First-principles data

* Ca2PbSnO6 (Pmm2): WC (remark: doubtful: the gap is so narrow that the bands may be inverted) hole mass (harmonic mean over directions) 1.703 m_e
* PtZrS4 (P2/m), -1% biaxial strain in the (100) plane: rev-vdW-DF2 hole mass (harmonic mean over directions) 0.557 m_e, energy relative to the unstrained cell 1.878 meV/atom, mean in-plane stress, positive in tension -1.496 GPa
* AlGa3N4 (R-3m), +0.75% biaxial strain in the (0001) plane: r²SCAN+D3(BJ) (remark: doubtful) hole mass (harmonic mean over directions) 0.711 m_e
* Zn4MgO5 (P3m1), +3% uniaxial strain along [1-100], other dimensions held: PBEsol hole mass (harmonic mean over directions) 0.646 m_e, energy relative to the unstrained cell 6.317 meV/atom, uniaxial stress, positive in tension 5.910 GPa
* zinc-blende CdS: PBE hole mass (harmonic mean over directions) 0.288 m_e, highest zone-centre vibration of the computed cell 271.0 cm⁻¹ [measured: CdS (P63mc): hole mass 0.8 m_e (300 K)]
* SnGeSiS6 (Cc): PBE hole mass (harmonic mean over directions) 1.357 m_e
* Ge2SiN4 (Cc): optB86b-vdW (remark: doubtful) hole mass (harmonic mean over directions) 1.323 m_e
* Al3InN4 (Pm-3m), -1% uniaxial strain along [110]: SCAN (remark: doubtful) hole mass (harmonic mean over directions) 0.413 m_e
* W3S4Se2, 2D sheet, -1.2% biaxial strain in its plane: GFN1-xTB (tight binding) hole mass (harmonic mean over directions) 0.755 m_e, energy relative to the unstrained cell 3.721 meV/atom, mean in-plane stress, positive in tension -1.686 N/m
* In2Sc3N5 (I4/mmm): LDA (remark: doubtful: the gap is so narrow that the bands may be inverted) hole mass (harmonic mean over directions) 0.523 m_e
* GeO2 (Cc): PBE (remark: doubtful) hole mass (harmonic mean over directions) 4.934 m_e
* Ti3ZrO8 (Cm), -2% biaxial strain in the (100) plane: PBE (remark: doubtful) hole mass (harmonic mean over directions) 6.366 m_e
* W2SSe3 (P3m1), -1.2% biaxial strain in the (0001) plane: GFN1-xTB (tight binding) (remark: doubtful: it relaxed to a cell whose proportions differ from the given one's by over 8%) hole mass (harmonic mean over directions) 0.861 m_e, energy relative to the unstrained cell 3.595 meV/atom, mean in-plane stress, positive in tension -2.675 GPa
* InBaAs (P3m1): r2SCAN hole mass (harmonic mean over directions) 0.248 m_e
* Ge5STe4 (Cm), +2.4% biaxial strain in the (001) plane: LDA (remark: doubtful: the gap is so narrow that the bands may be inverted) hole mass (harmonic mean over directions) 0.309 m_e
* InBN2 (R-3m): PBE hole mass (harmonic mean over directions) 0.482 m_e